With DFT-HSE06, we obtain for the (11-20) surface of Ga2BAs3 (space group P3m1) (7.7 Å film) a calculated band-gap energy of 1.43 eV.

Calculations on NaBiZr2O6 (space group C2/m) with SevenNet-l3i5 (machine-learned potential) yield a bulk modulus B of 41 GPa.

Calculations on the (11-20) surface of SnGe2SeTe2 (space group P3m1) (4.2 Å film) with DFT-r2SCAN yield an electron affinity χ of 3.91 eV.

Experimentally, bulk ZrO2 (tetragonal, P42/nmc) has a band gap of 5.8 eV. Calculations on the (100) surface of ZrO2 (space group P42/nmc) (3.6 Å film) with DFT-HSE06 yield a calculated band-gap energy of 5.14 eV.

Calculations on the TiMoN2 (10-10) surface (space group P-3m1) (4.9 Å slab) with DFT-PBEsol yield a ⟨dNN⟩ of 2.032 Å, a slab thickness between the outermost nuclei of 3.647 Å and a shortest interatomic contact of 1.950 Å.

Calculations on a neutral Nb-on-Mo antisite in NbMoS2Se2 (space group P-6m2) (24-atom cell, from the pure elements) with DFT (LDA) (remark: doubtful: it includes the strain energy of another functional's geometry) yield an energy of formation of -0.52 eV.

Calculations on YSc2Al3N6 (space group P2/m) with DFT (LDA) (remark: doubtful: it includes the strain energy of another functional's geometry) yield an E_f of -1.71 eV atom⁻¹.

With DFT-r2SCAN, we obtain for YScAlN3 (space group Pmmm) a calculated band-gap energy of 0.97 eV.